Calculations on the decomposition of surface-bound C2H5 to surface-bound CH3CH and hydrogen adatom on Ru(0001) with r2SCAN+rVV10//rev-vdW-DF2 (remark: not checked against measurements) yield a surface reaction energy ΔE, each adsorbate in its own cell of -0.49 eV.